Calculated properties

According to r²SCAN+DMFT at 600 K, MgNiGe2O6 (R3, #146) (double counting: following, bands: r2scan, kelvin: 600) has a proportion of the DMFT states at the poorer bandgap edge belonging to one kind of magnetic ion of 40 %.
According to PBEsol+DMFT at 600 K, CaMo2O4 (Fd-3m) has a proportion of the DMFT states at the poorer bandgap edge belonging to one kind of magnetic ion of 83 %.
According to r²SCAN+DMFT at 600 K, Sr2NiWO6 (I4/m) has a proportion of the DMFT states at the poorer bandgap edge belonging to one kind of magnetic ion of 1 %.
At the r²SCAN+DMFT at 600 K level, nickel(II) arsenate (Cmce, #64) shows a proportion of the DMFT states at the poorer bandgap edge belonging to one kind of magnetic ion of 0.00 %.
At the PBEsol+DMFT at 600 K level, Li3MnSbO6 (C2, #5) shows a proportion of the DMFT states at the poorer bandgap edge belonging to one kind of magnetic ion of 68 %.
According to r²SCAN+DMFT at 600 K, Gd2Ni2O5 (P4/mmm, #123) has a proportion of the DMFT states at the poorer bandgap edge belonging to one kind of magnetic ion of 60 %.